Computed values

At the r2SCAN+rVV10 level, non-crystalline Ge₁₅Se₂₇S₅₈ (remark: a learned potential made the glass) shows a material density of 2.971 g/cm³, a modulus of elasticity of 11.1 GPa, an average atomic coordination of 2.30, an average bond distance of 2.224 angstrom and a per-atom formation energy of -0.0575 eV per atom. According to r²SCAN, amorphous Zn39Sn28Hf25In8 oxide (remark: a learned potential made the glass) has a zero-frequency dielectric constant of 15.0.